At the DFT-LDA level, a 2D slab of BiSb₃Se₆ shows an ionization energy of 5.7 eV.
At the DFT (PBE) level, a sheet of In3GaSe4 (+4.8% uniaxial strain in its plane, at right angles to a shortest lattice vector) shows an ionization energy of 5.8 eV.
According to LAK, a 2D slab of RuNiCl₆ has an ionization energy of 6.6 eV.
At the HSEsol level, a sheet of InSbSeTe2 (-1% biaxial strain in its plane) (remark: doubtful) shows an ionization energy of 5.8 eV.
At the DFT (PBE) level, a 2D slab of ordered WS₁.₅Se₀.₅ (+1% uniaxial strain along a shortest lattice vector) (remark: doubtful) shows an ionization energy of 5.4 eV.
At the HSE06@PBE level, a 2D slab of As₂S₃ (+2% uniaxial strain in its plane, at right angles to a shortest lattice vector, other dimensions held) shows an ionization energy of 6.3 eV.
According to HSE06@PBE, a 2D slab of PbO (+1.5% uniaxial strain in its plane, at right angles to a shortest lattice vector) has an ionization energy of 5.4 eV.
According to r²SCAN+D3(BJ), a 2D slab of ordered Cd₀.₅Zn₀.₅Cl₂ has an ionization energy of 8.2 eV.
At the DFT-LDA level, a 2D slab of Sb₂SeTe₂ (-1.5% biaxial strain in its plane) (remark: doubtful) shows an ionization energy of 5.4 eV.
According to PBEsol+SOC, a sheet of WMoS2Se2 (+3.2% uniaxial strain along a shortest lattice vector) has an ionization energy of 5.4 eV.
At the DFT (PBEsol) level, a 2D slab of GeInSbTe₄ (on the lattice of GeBiSbTe4) (remark: doubtful) shows an ionization energy of 5.2 eV.
According to DFT (PBEsol), a sheet of CdPb5O6 (+1% uniaxial strain in its plane, at right angles to a shortest lattice vector, other dimensions held) has an ionization energy of 4.6 eV.
According to HSE06@PBE, a 2D slab of Hf₃S₅Te (+1.5% biaxial strain in its plane) has an ionization energy of 6.4 eV.
At the HSE03 level, a 2D slab of GeSb₂STe₃ (+1.5% uniaxial strain in its plane, at right angles to a shortest lattice vector) (remark: doubtful) shows an ionization energy of 5.2 eV.
At the DFT (PBE) level, a 2D slab of MoSSe (+0.8% uniaxial strain in its plane, at right angles to a shortest lattice vector) (remark: doubtful) shows an ionization energy of 6.0 eV.
At the rSCAN level, a sheet of SnHfS4 shows an ionization energy of 6.9 eV.
At the DFT (PBEsol) level, a 2D slab of SnSe₂ (+3% biaxial strain in its plane) shows an ionization energy of 6.2 eV.
According to HSE06@PBE, a 2D slab of Sb₄S₃SeTe₂ (-2.4% uniaxial strain in its plane, at right angles to a shortest lattice vector) (remark: doubtful) has an ionization energy of 5.4 eV.
According to HSE06@PBE, a 2D slab of ordered InTe₀.₅Se₀.₅ (remark: doubtful) has an ionization energy of 5.7 eV.
At the WC level, a 2D slab of MnBi₂Te₄ shows an ionization energy of 4.9 eV.
According to DFT (PBEsol), a 2D slab of ZrS₂ (+1% biaxial strain in its plane) has an ionization energy of 6.4 eV.
At the DFT (PBEsol) level, a sheet of W2MoS6 (+1% biaxial strain in its plane) shows an ionization energy of 5.8 eV.
According to HSE03, a 2D slab of SnGeSb₄Te₈ (-1% uniaxial strain along a shortest lattice vector) has an ionization energy of 4.9 eV.
According to DFT (PBEsol), a 2D slab of ZnGeSe₂ (on the lattice of CdGeSe2) (remark: doubtful) has an ionization energy of 6.1 eV.